Calculated properties

RPBE//r²SCAN+rVV10 predicts that the ligand transfer F* + AlCl3 → Cl* + AlFCl2, which hands Cl to a top Ga atom (originally bonded to 3 F and 2 O) on β-Ga2O3(010) slab with a fluorinated surface holding 11.6 F per nm² (1.37 nm² cell) (remark: r2SCAN+rVV10 missed its lab check on barriers; a higher saddle may lie on the way; a more strongly bound state lies off this path; the surface is metastable, as it has a lower form) has an overall barrier including desorption (largest rise from any state to a later one) of 1.03 eV.
rev-vdW-DF2 predicts that SiH2Cl adsorbed on Ru/Si-terminated CsCl-type RuSi(110) precovered with 6.2 CO per nm² (0.97 nm² cell) has a nearest surface Ru distance from adsorbate Si of 2.38 Å, a minimum Si(ads)-Si(surf) bond distance of 2.90 Å, a nearest surface Ru distance from adsorbate H of 1.77 Å, a longest Si-H bond length in the adsorbate of 1.67 Å and a d(Si–Cl) in the adsorbate of 2.09 Å.
rev-vdW-DF2 gives scission of a ring bond in cyclo[CCHCHCHCHCH]*, yielding CHCHCHCHCHC*, on Co(0001) a breaking C–C bond length in the transition state of 1.88 Å, an absolute value of the transition-state imaginary frequency, frozen slab of 364 1/cm, a transition-state net Bader charge of the adsorbate of -0.87 e and a ZPE correction to the forward barrier of -0.06 eV.
DFT (r2SCAN) gives the S(Si) defect in c-silicon (charge +2, Td symmetry, atom: the defect's S, with 4 Si as neighbours) a largest principal self-force constant with all other atoms frozen of 6.67 eV/Å², a middle eigenvalue of the on-site force-constant matrix with all other atoms held fixed of 6.67 eV/Å² and an on-site IFC (softest axis, other atoms fixed) of 6.60 eV/Å².
HSE06 on r²SCAN geometries predicts that a Ga atom (bonded to 4 O at 1.83 to 1.89 Å) (the lower in coupling of 2 such) in amorphous ternary oxide containing gallium and zinc in a mole ratio of 2 to 1 (defect-free, quenched sample 3) (remark: such values missed their lab check; a learned potential made the glass; the sign means little, as η is near 1) has a ⁷¹Ga quadrupolar coupling constant C_Q of -13.3 MHz.
HSE06-D3(BJ)//r²SCAN+rVV10 gives the reaction O-GaEt2* + H → O-GaEt(CH2CH2)* + H2 (hydrogen abstraction by a radical; following O-H* + GaEt3 → O-GaEt2* + C2H6; the grafted Ga is bonded to one O and one OH of the surface) on α-cristobalite SiO2(101) with 4.9 single silanols per nm² (1.63 nm² cell) a computed HOMO–LUMO gap of the thin slab before reaction (including surface states) of 5.45 eV, an E_HOMO (slab, vs. vacuum, before reaction) of -6.72 eV, a slab LUMO energy relative to vacuum before the reaction step of -1.28 eV, a computed thin-slab Eg at the TS including surface states of 2.99 eV, a computed HOMO–LUMO gap of the thin slab after reaction (including surface states, any gaseous by-product removed) of 3.20 eV and an E_HOMO − E_vac of the slab after the reaction step with any gaseous product removed of -4.68 eV.
r²SCAN+rVV10 gives AlN, layered hexagonal, buckling suppressed by constraint, cation-site dopants In (16.7%) and Gd (16.7%) (stress-free, one quasi-random Al32In8Gd8N48 cell) (remark: not checked against measurements) an a-axis length of 3.477 Å and a lattice parameter c of 4.554 Å.
transition-state theory on PBE0-D3(BJ) on r²SCAN+rVV10 geometries predicts that one H2 molecule in amorphous Si52N56H16 (a model of Si-rich SiN:H at 13 at.% H concentration) (remark: not checked against measurements; the glass is a bond-switching model; uncertain by an order of magnitude or more; a real film may be far more permeable; in some cells what the saddle joins is unconfirmed, or a lower path may be missing, or the top is approximate, as no saddle converged) has a common logarithm of the infinite-dilution permeability in mol m⁻¹ s⁻¹ Pa⁻¹ at T = 25 °C (median of 5 supercells) of -39.4, a common logarithm of the infinite-dilution permeability in mol m⁻¹ s⁻¹ Pa⁻¹ at T = 200 °C (median of 5 supercells) of -29.8 and a common logarithm of the infinite-dilution permeability in mol m⁻¹ s⁻¹ Pa⁻¹ at T = 400 °C (median of 5 supercells) of -24.9.
ωB97X-D3(BJ) predicts that an intermediate of the gas-phase protolysis Rh(hfac)(CO)2 + (CH3)2NNH2 → Rh(CH3N(CH3)NH)(CO)2 + Hhfac (singlet, whose only reacting bonds are the old H-N and the new Rh-N; Hhfac: hexafluoroacetylacetone (enol), hfac: hexafluoroacetylacetonate) has a d(H–O) for the bond formed by the reaction of 1.56 Å and a H-O Mayer bond order (bond formed by the reaction) of 0.21.
DFT (LDA) predicts that Pca2₁ HfO2 with 6.25% Er on cation sites, compensated by vacancies on 1.56% of O sites (clamped to the polar phase's (001) plane at +2% biaxial strain, in its own lowest orientation, one quasi-random Hf30Er2O63 cell) (remark: not checked against measurements) has a shortest pseudocubic lattice parameter of 4.928 Å, an intermediate edge length of the pseudocubic cell of 5.091 Å and a max(apc, bpc, cpc) of 5.297 Å.
hybrid DFT (HSE06) predicts that a Ga atom (bonded to 1 H at 1.66 Å, 3 N at 1.97 to 2.04 Å and 1 O at 2.01 Å; bonded to the added H; 0.8 Å into the Al0.25Ga0.75N from the interface at the Ga face (0001) of Al0.25Ga0.75N) at interstitial H (charge -1; 0.3 Å into the amorphous Al2O3 from the interface at the Ga face (0001) of Al0.25Ga0.75N) in a stack of Al2O3/Al0.25Ga0.75N(0001) (remark: one small model of the interface; the glass has partly ordered) has a ground-state IAO charge of Ga of 0.88 e.
RPBE gives substitutional W on the Al site at the Al3Sc(111)/Ti(0001) coincidence interface (one solute atom per 0.87 nm², matched at 1:4 surface cells, rotated by 0°, Ti strained by -1.6% and -1.6%) (remark: the same calculation in r2SCAN missed its lab check; an idealized interface, with no sites tried inside the Ti; the conductor would break within itself first) a Rice-Wang ΔW_sep per solute, solute retained on the cleaved Al3Sc surface (< 0 embrittling) of 0.16 eV.
LAK + Landauer transport predicts that the (20-25)[1-210] symmetric tilt grain boundary in hcp Hf (remark: the same calculation in r2SCAN missed its lab check; a lower structure may exist) has a RA of 1.57 fΩ m², a mean electron reflectance of 46.0 % and a Landauer conductance per unit area of 0.2928 ×10¹⁵ S/m².
ωB97X-D3(BJ) predicts that the TS of the protolysis W(OH)3Br2(g) + H2O(g) → W(OH)4Br(g) + HBr(g) (doublet path, step 1 of 2) has an imaginary frequency magnitude of 26 1/cm, a net charge of the first reactant fragment from Hirshfeld population analysis of -0.14 e and a sum of atomic spin populations over the first reactant of 0.98.
PBEsol on HSE06 geometries predicts that Ti on Al's site next to Zr on Al's site in wurtzite AlN [P63mc] (charge -1, spin 1/2, about Cs symmetry, nucleus: Ti with 4 N at 2.01 to 2.09 Å, part of the defect, 2.66 Å from the atom with the most spin) (remark: not checked against measurements; the ground state is unsure) has an e²qQ/h of ⁴⁷Ti of -32.5 MHz.
RPBE on rescaled r²SCAN geometries predicts that an unsupported (101) film with a thickness of 1.19 nm, made of molybdenum disilicide (MoSi2) [I4/mmm] (12 atomic layers, both faces Si-terminated and cut 0.99 Å above the next Mo layer, with 7.4 O atoms/nm² adsorbed in an ordered layer on the top face, 300 K, current along [010]) (remark: not checked against measurements) has a ballistic conductance per unit width at E − EF = -0.2 eV of 8.03 G₀/nm, a ballistic conductance per unit width at E − EF = -0.1 eV of 8.34 G₀/nm, a ballistic conductance per unit width at E − EF = +0.1 eV of 5.63 G₀/nm and a ballistic conductance per unit width at E − EF = +0.2 eV of 5.38 G₀/nm.
LDA on r²SCAN+rVV10 geometries predicts that a slab of Pca2_1 HfO2(111) in contact on both sides with the (111) surface of short-circuited nickel electrodes (6 cation planes thick, fcc Ni strained to fit the film, abrupt single-domain model, polarization counted from cubic fluorite) (remark: the same calculation in HSE06 missed its lab check) has an n-type SBH (polarization away from the interface) of 1.73 eV, an EC − EF at the interface that the polarisation points towards of 1.74 eV, a hole barrier Φh at the interface with negative bound polarization charge of 2.54 eV and a Φp (P pointing toward the interface) of 2.53 eV.
HSE06 on r²SCAN geometries gives an In atom (neighbours O at 2.06, 2.13, 2.15 and 2.23 Å; H at 1.93 Å; nearest metal Zn at 3.03 Å; 1.93 Å from the defect) at an O vacancy holding one H (charge 0; as H on metal; the missing O was bonded to 2 In and 2 Zn; nearest metals In at 2.0 Å, Zn at 2.1 Å, In at 2.2 Å, Zn at 2.2 Å and Zn at 3.5 Å) in a-In–Ga–Zn–O with cation ratio In:Ga:Zn = 1:1:2 (remark: a learned potential made the glass; this form is never the stable one in HSE06) a s-like net spin within the atom's PAW radius of 0.008 electrons, a p-projected spin density integrated over the atomic PAW sphere of 0.009 electrons and an on-site d spin population (PAW sphere) of 0.004 electrons.
optB88-vdW//rev-vdW-DF2 predicts that CH3CH(CH2)CH3 on Al-terminated Ni2Al3(10-11) (remark: the same calculation in rev-vdW-DF2 missed its lab check) has a reaction energy of formation from gaseous CH4 and gaseous H2 of 1.47 eV.
LAK on r²SCAN geometries gives BP (F-43m) with Be replacing 1.56% of the B atoms (6.7×10²⁰ cm⁻³) (periodic array of neutral dopants, at the undoped r2SCAN lattice, no spin-orbit coupling) (remark: the same calculation in HSE06 missed its lab check) a computed doping-induced change in the separation of the host-like conduction and valence band edges of -0.069 eV.
r²SCAN+rVV10 predicts that EtSH adsorbed on chlorinated α-Al2O3(0001), with 5.1 terminal Cl and 5.1 bridging OH per nm² (coverage 0.73 per nm², intact) has a min. d(H···S), H-bond with surface O-H as the donor of 2.10 Å.
r²SCAN on r²SCAN+rVV10 geometries gives a Cl atom (bonded to Zr; one of 4 alike) of intact adsorbed ZrCl4 on a-Si3N4 terminated by F (4.3 nm⁻²) and NH (4.3 nm⁻²) (coverage 0.86 per nm²) (remark: one small patch, and a learned potential made the glass; the surface is metastable, as it has a lower form) an initial-state Bader charge of Cl (no core hole) of -0.62 e, an atoms-in-molecules (AIM) charge on Cl with the core vacancy present and its charge counted of 0.08 e, a change in adsorbate Bader electron population from the ground state to the core-hole state (overestimates electron transfer) of 0.09 and a difference between the highest and lowest initial-state Cl 2p3/2 shifts of like atoms of 0.50 eV.
DFT (r2SCAN) predicts that the H(i) defect in rhombohedral perovskite lanthanum aluminate (charge -1, Ci symmetry, local vibrational mode: the 2nd highest of 3) has a harmonic wavenumber of 1120 1/cm, a harmonic wavenumber for a supercell of 80 lattice sites with single-k-point sampling of 1147 1/cm and a wavenumber ν̃ in the harmonic approximation for ²H on the defect's H site of 824 1/cm.
r²SCAN ΔSCF on r²SCAN+rVV10 geometries gives a surface Ta atom (bonded to 5 N, and to Cl of the adsorbate; 0.6 Å below the adsorbate-free surface's top heavy atom) beside intact adsorbed AlMe2Cl on bare, distorted (100) surface of cubic TaN (coverage 0.65 per nm²) (remark: its lab check passed, but had no case like this; the thin slab distorts; the surface is metastable, as it has a lower form; the slab is probably too thin, so it may be 0.4 eV off) a ΔBE(Ta 4f7/2) vs. the substrate peak of -0.11 eV, a Ta 4f7/2 core-level shift excluding final-state screening, relative to the same line of the substrate of -0.21 eV and a final-state (screening) contribution to the Ta 4f7/2 binding energy shift from the substrate line of 0.10 eV.
RPBE//rev-vdW-DF2 predicts that SiCl3OCH3* → SiCl2OCH3* + Cl* on Si-terminated ZrSi2(021) (c < a < b) (remark: not checked against measurements; an adsorbed state has a lower form, perhaps behind a barrier) has a reaction energy with each species adsorbed separately of -1.23 eV.
r²SCAN on a learned potential's geometries predicts that one additional C atom incorporated in an amorphous Mo2C matrix (mean over cells) (remark: a learned potential made the glass; too high, as those sites weren't relaxed in DFT) has a median energy of the non-lowest sites above the most stable of 2.28 eV.
ωB97X-D3(BJ) (ωB97X-V for some structures) gives the gas-phase reaction MoO2(acac)2 + C6H5OH → MoO(OC6H5)(acac)2(OH) (second reactant: a molecular model of a phenolic hydroxyl; surface modeled: an oxidised carbon mask, or a resist; acac: acetylacetonate) a ΔS_rxn at 298 K and 1 bar of -191.1 J/(mol K) and a zero-point vibrational energy contribution to the heat of reaction of -0.6 kJ/mol.
r²SCAN+rVV10 gives boron nitride (BN) [P6_3/mmc] (layered hexagonal structure, in tension along [2-1-10], other stresses relaxed) (remark: on a k-mesh that may miss the band edges; past the first instability in r2SCAN+rVV10) a computed Eg at 40% strain in tension of 1.04 eV.
HISS predicts that the C(i) defect in monoclinic zirconia (net spin 1 μB at charge +3 and 0 μB at charge +2, in a metastable form at charge +3) (remark: one charge is never the lowest (negative U)) has a mass-weighted displacement ΔQ between charge states +3 and +2 of 2.36 amu^½ Å and a maximum atomic displacement between charge states +3 and +2 of 0.21 Å.
HSE06-D3(BJ) predicts that the band of the rock of CH3 bonded to Si (mixed with the antisymmetric Si-C stretch of CH3 bonded to Si; the 3rd highest in wavenumber of 3 such; one mode per cell) at the reacting site after the step SiMe3(NMe2) → SiMe3* + NMe2* on bare MgO(100) (1.4 nm² cell) (remark: not checked against measurements; the product may have lower forms) has an IR band intensity per simulation cell (electric field along the surface normal) of 0.0 km/mol.
r²SCAN+rVV10//rev-vdW-DF2 predicts that SiH3CH3(ads) → CH3(ads) + SiH3(ads) on NbSi2(10-12) (Si termination, F precoverage 16.3 nm⁻²) (1.53 nm² cell) (remark: the same calculation in rev-vdW-DF2 missed its lab check on clean surfaces' barriers; the layer has a lower arrangement that the search missed; the surface itself rearranges; the layer rearranges into a higher form than its reference, and a lower one may exist; may include a further rebuilding of the surface; a lower path, on which other bonds change too, may exist; the clean surface was searched harder than the layer; it binds differently on the clean surface) has a ΔETS relative to the clean surface (gas-phase reference for both) of 4.29 eV.
r²SCAN+rVV10 on rescaled r²SCAN geometries gives the Cl(i) defect in niobium (Nb) [Im-3m] (under 1 bar of Cl2, if no compound forms) (remark: not checked against measurements) a log10 of the equilibrium concentration of dissolved Cl in atoms per host atom at 100 °C of -12.0, a log10 of the equilibrium concentration of dissolved Cl in atoms per host atom at 400 °C of -8.6 and a log10 of the equilibrium concentration of dissolved Cl in atoms per host atom at 800 °C of -7.0.